Crystal  Symmetry  System  Theory  Remark  Result
InAuO  Cmme, No. 67  -  MACE-MPA-0 (machine-learned potential)  -  volume 21.6 Å³ per atom
CsBa2AsCl2  P-6m2  -  MACE-MPA-0 (machine-learned potential)  -  E_form -1.76 eV atom⁻¹
Co6Cu  R-3m, No. 166  -1% equibiaxial strain in (0001)  CHGNet 0.3.0 (machine-learned potential)  -  volume 10.8 Å³ per atom
CdZnO2  P3m1, No. 156  +4.5% equibiaxial strain in (0001)  SevenNet-0+D3(BJ) (machine-learned potential)  -  ΔE vs. the undeformed cell 22.36 meV atom⁻¹; average in-plane stress (tensile positive) 5.187 GPa
InGaPAs  P3m1  -1% uniaxial strain along [0001]  PET-OMat-S (machine-learned potential)  without LO-TO splitting  highest optical phonon frequency at Γ 327 1/cm
Si2GeSn  P3m1  -4.5% biaxial strain in the (0001) plane  GGA-PBEsol  -  average DOS within approximately ±0.2 eV of the Fermi level 0.388 states/eV per atom; ΔE vs. the undeformed cell 36.98 meV atom⁻¹; average in-plane stress (tensile positive) -4.197 GPa
HfTi2Si3  Cmmm, No. 65  -  GGA-PBEsol  -  volume 15.1 Å³ per atom
HfTiGe2Si2  F222, No. 22  +1.6% equibiaxial strain in (010)  GGA-PBEsol  -  computed energy band gap 0.00 eV
ReMo3S8  Imm2  -  GFN1-xTB (tight binding)  doubtful: it relaxed to a cell whose proportions differ from the given one's by over 8%  volume 17.7 Å³ per atom
Co2MoVAs4  P-6m2, No. 187  in the Co2MoVP4 lattice  DFT-LDA  -  average DOS within approximately ±0.2 eV of the Fermi level 0.404 states/eV per atom
zinc-blende SnGe  -  -  GGA-PBEsol  doubtful  average DOS within approximately ±0.2 eV of the Fermi level 0.036 states/eV per atom
fluorite PrO2  Fm-3m, No. 225  under an applied pressure of 4 GPa  HSE03  -  magnetization M 0.33 μB/atom
ThPt2Ge2  P4/nmm, No. 129  -1% equibiaxial strain in (001)  r²SCAN  -  average DOS within approximately ±0.2 eV of the Fermi level 0.361 states/eV per atom; average in-plane stress (tensile positive) -1.475 GPa
TiSiC2  P3m1, No. 156  -  PET-OMAD-S+D3(BJ) (machine-learned potential)  -  elastic modulus C44 41.20 GPa; isotropic Poisson ratio (VRH) 0.326; longitudinal sound velocity vl (polycrystalline) 8.839 km/s; polycrystalline shear wave velocity 4.487 km/s; Debye temperature from elastic constants 665.8 K
SnGeSi2O8  P3, No. 143  -  r²SCAN  -  harmonic average of the effective mass of holes over crystal directions 2.555 m₀
Lu3In2As5  C2/m  -  SevenNet-l3i5 (machine-learned potential)  -  Hill shear modulus 29.18 GPa; E_Hill 76.88 GPa; isotropic Poisson ratio (VRH) 0.317; longitudinal sound velocity vl (polycrystalline) 3.702 km/s; polycrystalline shear wave velocity 1.915 km/s; Debye temperature from elastic constants 222.6 K